Formula & Case & Functional & Remark & Thermochemical threshold energy at 0 K [eV] \\
\hline
gas-phase dissociative electron attachment e⁻ + AlH(NEtMe) → Al(NEtMe) + H⁻ & - & ωB97M-V//ωB97X-D3(BJ) & not checked against measurements & 0.85 \\
H-loss channel forming CHF$_{2}$CF⁻ in DEA to gaseous CHF$_{2}$CHF & parent molecule: 1,2,2-trifluoroethyl radical & PBE0-D3(BJ)//ωB97X-D3(BJ) & not checked against measurements & 2.65 \\
gas-phase DI process e⁻ + SnF(NH$_{2}$) → 2e⁻ + SnF⁺ + NH$_{2}$ & - & B2GP-PLYP-D3(BJ)//ωB97X-D3(BJ) & not checked against measurements & 10.55 \\
dissociative electron capture by Co(OH) in the gas phase to form Co⁻ and OH & - & ωB97M-V//ωB97X-D3(BJ) & not checked against measurements; spin-contaminated & 2.76 \\
gas-phase ion-pair formation e⁻ + SnH2(NMe2) → SnH2⁺ (as loosely held pieces) + NMe2⁻ + e⁻ & - & CCSD(T)//ωB97X-D3(BJ) & not checked against measurements & 8.85 \\
Cl-atom loss on electron ionization of gaseous SiCl(NH$_{2}$) (products: Si(NH$_{2}$)⁺ + Cl + 2 e⁻) & - & ωB97M-V//ωB97X-D3(BJ) & not checked against measurements & 11.24 \\
the gas-phase ion-pair formation e⁻ + NbF2 → NbF⁺ + F⁻ + e⁻ & - & B2GP-PLYP-D3(BJ)//ωB97X-D3(BJ) & not checked against measurements; an electronic state is unsure & 10.63 \\
I-atom loss on electron ionization of gaseous SI$_{2}$ (products: SI⁺ + I + 2 e⁻) & - & PBE0-D3(BJ)//ωB97X-D3(BJ) & not checked against measurements & 10.58 \\